Formula & Symmetry & Functional & Result \\
\hline
KYbP$_2$O$_7$·2H$_2$O & P2$_1$/c, #14 & DFT-r2SCAN & b-axis electron effective mass 35 mₑ; effective electron mass at 9° to the ab-plane normal 48 mₑ \\
Ni4 Pd3 V1 & I4/mmm, #139 & DFT-r2SCAN & density ρ 10.1 g/cc \\